Compound	Case	Method	Remark	E$_{TS}$ relative to the gas-phase reactant [eV]
reaction Ru(PhEt)(chd)* → Ru(cyclo[CH2CHCHCHCHCH])(PhEt)* + H* on Ru(0001) precovered with 7.5 NH per nm²	1.59 nm² cell, PhEt: ethylbenzene, chd: 1,3-cyclohexadiene	r²SCAN+rVV10//rev-vdW-DF2	the same calculation in rev-vdW-DF2 missed its lab check on clean surfaces' barriers; any barrier to entering the layer is left out	-0.49
Al(CH$_{3}$)Br$_{2}$* → AlBr$_{2}$* + CH$_{3}$* on Mo(110)	-	r²SCAN+rVV10//rev-vdW-DF2	the same calculation in rev-vdW-DF2 missed its lab check; a lower path, on which other bonds change too, may exist; only an estimate, as no saddle converged; a reactant or product has no intact minimum	-0.18